Calculated properties

Formula & Space group & Method & Calculated smallest direct gap [eV] \\
\hline
RbCsSb2F8 & C2, No. 5 & PBE0 & 6.378 \\